Computed values

TiMoS2Te2 [P3m1], Mo_Te^{0} center (next to 3 Mo), 24 atoms per supercell / rev-vdW-DF2 (remark: doubtful) / density of electronic states g(E) within roughly 0.4 eV on either side of the Fermi level: 0.631 states/eV per atom
LiAlSi [P4/nmm], Li_Al^{0} center, 24 atoms per supercell / r2SCAN+D4 / density of electronic states g(E) within roughly 0.4 eV on either side of the Fermi level: 0.188 states/eV per atom
Ni2AgSn [Fm-3m] / PBE / density of electronic states g(E) within roughly 0.4 eV on either side of the Fermi level: 0.597 states/eV per atom
IrCuAl4 [I422] / r2SCAN / density of electronic states g(E) within roughly 0.4 eV on either side of the Fermi level: 0.368 states/eV per atom
YNi2Si2 [I4/mmm] / PBEsol / density of electronic states g(E) within roughly 0.4 eV on either side of the Fermi level: 0.595 states/eV per atom
Hf2Zr2C3N [R-3m] / MS2 / density of electronic states g(E) within roughly 0.4 eV on either side of the Fermi level: 0.141 states/eV per atom
HfReS2Se2 [P-6m2] / PBE+D3(BJ) / density of electronic states g(E) within roughly 0.4 eV on either side of the Fermi level: 0.417 states/eV per atom
WGeSi [I4mm], V_Si^{0} center, 27 atoms per supercell / MS2 / density of electronic states g(E) within roughly 0.4 eV on either side of the Fermi level: 0.348 states/eV per atom
TaN [P-62m], neutral Ta vacancy (6-fold site), 36-atom cell / PBE / density of electronic states g(E) within roughly 0.4 eV on either side of the Fermi level: 0.195 states/eV per atom
SrPt2 [Fd-3m], Ba substituting for Sr, 1 in 8 / SCAN / density of electronic states g(E) within roughly 0.4 eV on either side of the Fermi level: 0.539 states/eV per atom
Si5C [P-6m2], V_Si^{0} center (site 4 of 5), 36 atoms per supercell / PBEsol / density of electronic states g(E) within roughly 0.4 eV on either side of the Fermi level: 0.196 states/eV per atom
PdNi [C2/m], Pd_Ni^{0} center (next to 5 Ni and 7 Pd), 24 atoms per supercell / PBEsol / density of electronic states g(E) within roughly 0.4 eV on either side of the Fermi level: 1.432 states/eV per atom / spin polarization near the Fermi level: -54.27 % / net spin magnetization integrated over the cell: 12.14 Bohr magnetons / maximum local spin moment: 0.828 Bohr magnetons
InBP2 [R3m], Pb_In center, 1 in every 7 substituted / PBEsol / density of electronic states g(E) within roughly 0.4 eV on either side of the Fermi level: 0.180 states/eV per atom
TaNbN2 [Pmm2] / SCAN / density of electronic states g(E) within roughly 0.4 eV on either side of the Fermi level: 0.072 states/eV per atom
AgAl [P2/m], Zn substituting for Ag (next to 10 Ag and 2 Al), 1 in 16 / PBEsol (remark: doubtful) / density of electronic states g(E) within roughly 0.4 eV on either side of the Fermi level: 0.283 states/eV per atom
iridium(IV) oxide [P4_2/mnm], V_O^{0} center, 24 atoms per supercell / r2SCAN / density of electronic states g(E) within roughly 0.4 eV on either side of the Fermi level: 0.467 states/eV per atom